Calculated properties

Crystal & Space group & Case & Theory & Remark & Result \\
\hline
cristobalite-like germanium(IV) selenide & I-42d, #122 & Br atom occupying a Se lattice site, in the growth that favours it most & r2SCAN+rVV10 with HSE06 band edges & further charges may be stable & defect formation energy E^f for a mid-gap Fermi level 1.23 eV \\
half-Heusler ZrCoBi & - & vacancy on the Zr sublattice, in the growth that favours it most & r2SCAN with HSE06 band edges & further charges may be stable & formation energy (charge 0, Fermi level at VBM) 1.96 eV; formation energy (charge -1, Fermi level at VBM) 2.54 eV; formation energy (charge -2, Fermi level at VBM) 3.56 eV; formation energy (charge -3, Fermi level at VBM) 4.56 eV; formation energy (charge -4, Fermi level at VBM) 5.70 eV \\
2H-aluminium nitride & - & Sc atom occupying an Al lattice site neighboring a C atom occupying a N lattice site & PBE0 & C_N–Sc_Al(+4) may not be converged; C_N(+4) may not be converged & binding energy Eb for C(N)[4+] + Sc(Al)[0] ⇌ (C(N)–Sc(Al))[4+] (positive = bound) 0.68 eV \\
ZnSnSb0.208P1.792 & I-42d, #122 & random alloy & r2SCAN+rVV10 & - & V/N 23.1 A^3/atom \\
BaTeS3 & Pnma & Co on Te's site & r2SCAN+rVV10 with HSE06 band edges & - & number of unpaired spins in charge state +3 0.00; number of unpaired spins in charge state +2 1; number of unpaired spins in charge state 0 1; number of unpaired spins in charge state -2 3 \\
PdRhSe4 & P2/m, #10 & - & r2SCAN+rVV10 & - & shortest Rh–Se bond length 2.46 Å; shortest Pd–Se bond length 2.50 Å \\
TiTeSe & C2/m, #12 & - & r2SCAN+rVV10 & - & layer height h from lowest to highest nucleus 3.49 Å; layer strain upon isolation from the bulk -0.2 %; basal spacing of the crystal 6.43 Å; shortest interatomic distance between layers 3.78 Å \\
marcasite LiO2 & Pnnm & (010) surface, ending in O over Li & r2SCAN & - & surface energy 0.53 J m-2 \\
corundum (aluminium oxide) & - & Ge atom occupying an Al lattice site neighboring a Ge atom occupying an Al lattice site & PBE0 & some electrons of Ge_Al–Ge_Al(-4) may be the host's own & E(2−/4−) - E_VBM 8.30 eV \\
BaSn2O2(OH)2 & P21/m, #11 & C atom occupying an O lattice site, site 2e at 0.79 0.25 0.71, in equilibrium with the phases into which the crystal would decompose & r2SCAN+rVV10 with HSE06 band edges & - & formation energy (charge +2, Fermi level at VBM) 1.36 eV; formation energy (charge +1, Fermi level at VBM) 2.05 eV; formation energy (charge 0, Fermi level at VBM) 2.47 eV; formation energy (charge -1, Fermi level at VBM) 5.21 eV; formation energy (charge -2, Fermi level at VBM) 7.23 eV \\
Sr4Zr3TiO12 & P-1, #2 & vacancy on the Ti sublattice, in the growth that favours it most & r2SCAN with HSE06 band edges & - & defect formation energy E^f for a mid-gap Fermi level 3.92 eV \\
V2Ru3Zn & P4/mmm, #123 & (100) facet, a half layer of Ru termination above V2Zn & r2SCAN & - & vacuum work function 3.82 eV \\
CsPrS2 & R-3m, #166 & H at an interstitial site & HSE06 & 4f levels left out & E(+/−) - E_VBM 2.14 eV; E_CBM - E(+/−) 0.87 eV \\
α-quartz silicon dioxide & P3221, #154 & K at an interstitial site neighboring a Hf atom occupying a Si lattice site & r2SCAN & the host may rearrange around Hf_Si–K_i(-1); the host may rearrange around K_i(-1) & binding energy Eb for Hf(Si)[0] + K(i)[−] ⇌ (Hf(Si)–K(i))[−] (positive = bound) 0.73 eV \\
Ti3CO2 & Fddd, #70 & (001) facet, Ti2O2 termination above Ti2CO and, on the other side, Ti2CO termination above Ti2CO & r2SCAN & - & mean surface energy γ 2.30 J m-2; average of the principal surface stresses (mean of both faces, tension positive) 1.7 N/m \\
RhOF & Pmmn, #59 & - & r2SCAN+rVV10 & - & basal spacing of the crystal 5.50 Å; shortest interatomic distance between layers 2.79 Å \\
InRuO4 & P21/c, #14 & In vacancy (V(In)) diffusion, ion charge: 3, path: the easiest & r2SCAN on a learned potential's paths & - & migration energy 1.82 eV \\
α-gallium(III) nitride & - & Cd atom occupying a Ga lattice site, in the growth that favours it most & r2SCAN with HSE06 band edges & - & formation energy (charge 0, Fermi level at VBM) 3.96 eV; formation energy (charge -1, Fermi level at VBM) 4.75 eV \\
PbVSbO6 & P312, #149 & vacancy on the Pb sublattice, in the growth that favours it most & r2SCAN with HSE06 band edges & further charges may be stable; The perfect crystal gains by a distortion that a defect or a carrier set off in another calculation, so it is probably unstable at 0 K, and these numbers are for the undistorted form & defect formation energy E^f for a mid-gap Fermi level 1.83 eV \\
Be4Te3Se & P-4m2, #115 & Al atom occupying a Be lattice site, site 2g at 0 0.5 0.61, in the growth that favours it most & r2SCAN with HSE06 band edges & further charges may be stable & formation energy (charge +1, Fermi level at VBM) -0.77 eV; formation energy (charge -1, Fermi level at VBM) 4.12 eV \\
ScNiP & Pnma & (100) surface, ending in Sc over Ni & r2SCAN & - & outward displacement of the outermost Sc atoms relative to the slab centre -0.19 Å \\
zinc dichloride & P42/nmc, #137 & - & r2SCAN+rVV10 & - & E_exfol 12.8 meV Å⁻²; exfoliation energy per atom 57 meV atom⁻¹; depth of the monolayer valence band maximum below the vacuum level 8.10 eV; monolayer electron affinity 3.06 eV; layer height h from lowest to highest nucleus 2.73 Å \\
Cd3ZnTe4 & I-42m, #121 & F atom occupying a Te lattice site, in the growth that favours it most & r2SCAN+rVV10 with HSE06 band edges & - & formation energy (charge +1, Fermi level at VBM) 0.70 eV; formation energy (charge 0, Fermi level at VBM) 2.12 eV; formation energy (charge -1, Fermi level at VBM) 2.77 eV; formation energy (charge -2, Fermi level at VBM) 5.10 eV \\
AgMg2InSe4 & I-42m, #121 & (101) facet, a half layer of Ag termination above Se & r2SCAN+rVV10 & - & surface energy 0.62 J m-2 \\